Calculated properties

Crystal, Case, Theory, Remark, Result
polar orthorhombic (Pca21) HfO2 with Al on 6.25% of the cation sites and compensating vacancies on 1.56% of the O sites, "(001) layer, +1% biaxial strain, one quasi-random Hf30Al2O63 structure, lowest polarization-inversion path found with no constraint on the path, 32 formula units", DFT (PBEsol), not checked against measurements, switching barrier 36.7 meV per formula unit
polar orthorhombic (Pca21) HfO2 with Ca on 3.12% of the cation sites and compensating vacancies on 1.56% of the O sites, "zero stress, single Hf31CaO63 SQS, homogeneous polarization switching via the tetragonal phase", DFT (LDA), not checked against measurements, "switching barrier 59.0 meV per formula unit; energy of the reversed state relative to the start, with the dopants left in place 15.9 meV per formula unit; spontaneous polarization (half the charge switched along c) 52.1 μC/cm²"
Y-doped wurtzite Al0.67Sc0.33N with Y on 8.33% of cation sites, "(0001) layer, -2% biaxial strain, one quasi-random Al28Sc16Y4N48 structure, lowest polarization-inversion path found with no constraint on the path, 48 formula units", HSE06 on r2SCAN+rVV10 geometries, not checked against measurements, switching barrier 67.4 meV per formula unit
polar orthorhombic (Pca21) ZrO2 with Ca on 3.12% of the cation sites and compensating vacancies on 1.56% of the O sites, "biaxially strained (0%) (001) film, single Zr31CaO63 SQS, coherent polarization reversal, O-crossing path through Pbcm (cation planes traversed)", HSE06 on r2SCAN+rVV10 geometries, not checked against measurements, switching barrier 165.7 meV per formula unit
Er-doped wurtzite AlN with Er on 50% of cation sites, "cell relaxed to zero stress, single Al24Er24N48 SQS, all units switched together via the layered hexagonal phase", r2SCAN+rVV10, not checked against measurements, "switching barrier 138.1 meV per formula unit; energy of the reversed state relative to the start, with the dopants left in place 9.6 meV per formula unit; spontaneous polarization (half the charge switched along c) 87.0 μC/cm²"
wurtzite AlN with Si on 6.25% of the cation sites and compensating vacancies on 2.08% of the cation sites, "stress-free, one quasi-random Al44Si3N48 cell, uniform polarization reversal through the layered hexagonal structure", HSE06 on r2SCAN+rVV10 geometries, not checked against measurements, switching barrier 217.8 meV per formula unit
Ti-doped polar orthorhombic ZrO2 (Pca2₁) with Ti on 6.25% of cation sites, "Zr30Ti2O64 SQS (one configuration), (111) film strained biaxially by -1%, collective polarization reversal, o-t-o path", HSE06 on r2SCAN+rVV10 geometries, not checked against measurements, switching barrier 29.0 meV per formula unit
polar orthorhombic (Pca21) ZrO2 with Mg on 3.12% of the cation sites and compensating vacancies on 1.56% of the O sites, "at zero stress, one Zr31MgO63 SQS realization, spatially uniform switching, roles of polar and spacer layers exchanged", DFT (r2SCAN), not checked against measurements, "switching barrier 39.7 meV per formula unit; energy of the reversed state relative to the start, with the dopants left in place 18.8 meV per formula unit; spontaneous polarization (half the charge switched along c) 47.7 μC/cm²"
B-doped wurtzite Al0.75Sc0.25N with B on 8.33% of cation sites, "film orientation (0001), biaxial strain -2%, one Al32Sc12B4N48 SQS, switching path: uniform, via layered hexagonal", HSE06 on r2SCAN+rVV10 geometries, not checked against measurements, switching barrier 296.2 meV per formula unit
Mg-doped wurtzite ZnO with Mg on 41.7% of cation sites, "cell relaxed to zero stress, single Zn28Mg20O48 SQS, all units switched together via the layered hexagonal phase", DFT (PBEsol), not checked against measurements, "switching barrier 46.2 meV per formula unit; energy of the reversed state relative to the start, with the dopants left in place 0.0 meV per formula unit"
Si-doped polar orthorhombic HfO2 (Pca2₁) with Si on 6.25% of cation sites, "uniform switching with polar-spacer interchange, (001) film, ε_biax = -1%, one quasirandom Hf30Si2O64 cell", r2SCAN+rVV10, not checked against measurements, "switching barrier 45.3 meV per formula unit; energy of the reversed state relative to the start, with the dopants left in place -1.4 meV per formula unit; spontaneous polarization (half the charge switched along c) 45.2 μC/cm²"
wurtzite ZnO with Na on 16.7% of the cation sites and Al on 16.7% of the cation sites, "stress-free, one quasi-random Zn32Na8Al8O48 cell, lowest unconstrained path found for polarization reversal in 48 formula units", DFT (PBEsol), not checked against measurements, switching barrier 38.6 meV per formula unit